Simulation summary

LaRe2Si2 in Imma, no. 74 by r2SCAN => logarithmic moment ω_log of the Eliashberg spectral function at the r2SCAN level 18.2 meV, r2SCAN product λ⟨ω²⟩ of EPC constant and mean square phonon frequency 136 meV²
half-Heusler ZrNiBi by r2SCAN => logarithmic moment ω_log of the Eliashberg spectral function at the r2SCAN level 11.7 meV, clean-limit London penetration depth (r2SCAN) 59 nm, r2SCAN superconducting coherence length in the clean limit 155 nm, superconducting gap variation over the Fermi surface (r2SCAN) 32 %, λep⟨(ħω)²⟩ 122 meV²
Na2AgSn in F-43m, no. 216 by r2SCAN => logarithmic moment ω_log of the Eliashberg spectral function at the r2SCAN level 7.9 meV, clean-limit London penetration depth (r2SCAN) 46 nm, r2SCAN superconducting coherence length in the clean limit 2785 nm, r2SCAN product λ⟨ω²⟩ of EPC constant and mean square phonon frequency 43 meV²
Mg2PtCu in Fm-3m, no. 225 by r2SCAN => logarithmic moment ω_log of the Eliashberg spectral function at the r2SCAN level 9.9 meV, r2SCAN product λ⟨ω²⟩ of EPC constant and mean square phonon frequency 80 meV²
Zn8Al in R-3m, no. 166 by r2SCAN => logarithmic moment ω_log of the Eliashberg spectral function at the r2SCAN level 12.1 meV, clean-limit London penetration depth (r2SCAN) 30 nm, r2SCAN superconducting coherence length in the clean limit 1656 nm, r2SCAN product λ⟨ω²⟩ of EPC constant and mean square phonon frequency 137 meV²
CaTc2Si2 in I4/mmm, no. 139 by r2SCAN => logarithmic moment ω_log of the Eliashberg spectral function at the r2SCAN level 12.5 meV, clean-limit London penetration depth (r2SCAN) 64 nm, r2SCAN superconducting coherence length in the clean limit 37 nm, superconducting gap variation over the Fermi surface (r2SCAN) 70 %, r2SCAN product λ⟨ω²⟩ of EPC constant and mean square phonon frequency 260 meV²
CaPdSi3 in I4mm, no. 107 by r2SCAN => logarithmic moment ω_log of the Eliashberg spectral function at the r2SCAN level 18.7 meV, clean-limit London penetration depth (r2SCAN) 49 nm, r2SCAN superconducting coherence length in the clean limit 182 nm, superconducting gap variation over the Fermi surface (r2SCAN) 41 %, r2SCAN product λ⟨ω²⟩ of EPC constant and mean square phonon frequency 381 meV²